Calculated properties

1. CoPt2Ni [Pmmm]: DFT (LDA) net spin moment 0.72 μ_B/atom
2. In2SeS, sheet, two layers, turned 180°, Se over In: r2SCAN+rVV10 calculated energy band gap 1.63 eV
3. MoTe$_{2}$, isolated sheet: hybrid DFT (HSE06) ionization potential 5.22 eV
4. TiSe$_{2}$, isolated sheet: DFT (LDA) work function φ 5.58 eV
5. Ta2Nb2CN2 [Pmm2], 2 + 2 superlattice: DFT (PBEsol) (remark: doubtful: the k-mesh, or the interpolation on it, may be too coarse) density of states within about 0.4 eV of the Fermi energy 0.415 states/eV per atom
6. rhombohedral CoNiSi$_{2}$Ge$_{2}$ [R3m], (4+4) SL: DFT (LDA) density of states within about 0.4 eV of the Fermi energy 0.262 states/eV per atom
7. tetragonal Ga$_{2}$AsP [P-4m2], (4+4) SL: GFN1-xTB (tight binding) V/N 23.2 A^3/atom
8. HfCo2Ge [P4/mmm]: DFT (PBEsol) formation energy per atom -0.35 eV atom⁻¹